Formula & Space group & System & Method & Remark & Typical spacing from one palladium atom to the closest other palladium atom [Å] & Typical shortest Pd–Al distance for each Pd atom [Å] & Typical spacing from one aluminum atom to the closest other aluminum atom [Å] \\
\hline
PdAl & P213 & randomly placed Al atoms on Pd sites, 6.2 per 100 lattice sites, or 12% of the Pd sites & DFT (PBEsol) & - & 2.96 & 2.52 & 2.74 \\
Al$_{3}$Pd$_{2}$ & No. 164 & disorder due to antisite defects, LRO parameter 0.00, ordered = 1, random = 0 & DFT (PBEsol) & the lattice partly rebuilt itself on relaxing; a cell changed shape, which a film might not allow; not fully relaxed & 2.78 & 2.48 & 2.69 \\